Simulation summary

| crystal | space group | functional | result |
|---|---|---|---|
| Pb4CdF10 | R-3m, rhombohedral | DFT (r2SCAN) | EFG tensor eigenvalue V_zz for Cd -6.16 ×10²¹ V/m²; quadrupole asymmetry parameter for cadmium 0.00 |
| RaNp(PO4)2 | C2/c, monoclinic | DFT (r2SCAN) | hole eff. mass (b direction) 10 mₑ |